First-principles data

Calculations on ceria (CeO2) (space group Fm-3m) with DD-r²SCANH with spin-orbit coupling yield an excess of the least direct gap over the band gap by DD-r2SCANH of 0.13 eV. Calculations on chalcopyrite BeGeAs2 with DD-r²SCANH with spin-orbit coupling yield an excess of the least direct gap over the band gap by DD-r2SCANH of 0.45 eV. With DD-r²SCANH, we obtain for KLi3SiO4 (space group I4/m, tetragonal) an excess of the least direct gap over the band gap by DD-r2SCANH of 0.16 eV. Calculations on Mg3ZnTe4 (space group Pmm2, orthorhombic) with DD-r²SCANH with spin-orbit coupling yield an excess of the least direct gap over the band gap by DD-r2SCANH of 0.00 eV. Calculations on Rb2Ag2ZrS4 (space group C222) with DD-r²SCANH with spin-orbit coupling yield an excess of the least direct gap over the band gap by DD-r2SCANH of 0.47 eV. With DD-r²SCANH with spin-orbit coupling, we obtain for Sr2Al2O5 (space group Ima2) an excess of the least direct gap over the band gap by DD-r2SCANH of 0.00 eV. With DD-r²SCANH with spin-orbit coupling, we obtain for Bi3TaO7 (space group C2221, orthorhombic) an excess of the least direct gap over the band gap by DD-r2SCANH of 0.08 eV. With DD-r²SCANH with spin-orbit coupling, we obtain for AlGeSe3 (space group P-31m, trigonal) an excess of the least direct gap over the band gap by DD-r2SCANH of 0.25 eV. With DD-r²SCANH with spin-orbit coupling, we obtain for ZrTi2O6 (space group P1, triclinic) an excess of the least direct gap over the band gap by DD-r2SCANH of 0.01 eV. With DD-r²SCANH with spin-orbit coupling, we obtain for SnSeS (space group P21/c) an excess of the least direct gap over the band gap by DD-r2SCANH of 0.00 eV. With DD-r²SCANH with spin-orbit coupling, we obtain for CdBeS2 (space group Pna21, orthorhombic) an excess of the least direct gap over the band gap by DD-r2SCANH of 0.00 eV. With DD-r²SCANH with spin-orbit coupling, we obtain for GeAs2 (space group Pbam, orthorhombic) an excess of the least direct gap over the band gap by DD-r2SCANH of 0.04 eV. With DD-r²SCANH with spin-orbit coupling, we obtain for Sr3Ga3TaSi2O14 (space group P321, trigonal) an excess of the least direct gap over the band gap by DD-r2SCANH of 0.09 eV. Calculations on KCuO2 (space group Cmcm, orthorhombic) with DD-r²SCANH with spin-orbit coupling yield an excess of the least direct gap over the band gap by DD-r2SCANH of 0.37 eV. With DD-r²SCANH with spin-orbit coupling, we obtain for LiGaSnSe4 (space group I-4, tetragonal) an excess of the least direct gap over the band gap by DD-r2SCANH of 0.00 eV. Calculations on LaBN2 (space group P-1, triclinic) with DD-r²SCANH with spin-orbit coupling yield an excess of the least direct gap over the band gap by DD-r2SCANH of 0.18 eV. Calculations on CaGe2O5 (space group P-1) with DD-r²SCANH with spin-orbit coupling yield an excess of the least direct gap over the band gap by DD-r2SCANH of 0.04 eV. With DD-r²SCANH with spin-orbit coupling, we obtain for Y3InO6 (space group P1, triclinic) an excess of the least direct gap over the band gap by DD-r2SCANH of 0.25 eV. Calculations on HfSn2O6 (space group Pbcn, orthorhombic) with DD-r²SCANH with spin-orbit coupling yield an excess of the least direct gap over the band gap by DD-r2SCANH of 0.00 eV. Calculations on Zn5Se4S (space group I-4m2) with DD-r²SCANH with spin-orbit coupling yield an excess of the least direct gap over the band gap by DD-r2SCANH of 0.00 eV. Calculations on LiSb3O8 (space group P21/c, monoclinic) with DD-r²SCANH with spin-orbit coupling yield an excess of the least direct gap over the band gap by DD-r2SCANH of 0.00 eV. Calculations on NaTa3O8 (space group P21/m, monoclinic) with DD-r²SCANH with spin-orbit coupling yield an excess of the least direct gap over the band gap by DD-r2SCANH of 0.03 eV. With DD-r²SCANH with spin-orbit coupling, we obtain for SrBi2O6 (space group P-31m, trigonal) an excess of the least direct gap over the band gap by DD-r2SCANH of 0.09 eV. With DD-r²SCANH with spin-orbit coupling, we obtain for La2Si3O9 (space group P63/m, hexagonal) an excess of the least direct gap over the band gap by DD-r2SCANH of 0.24 eV.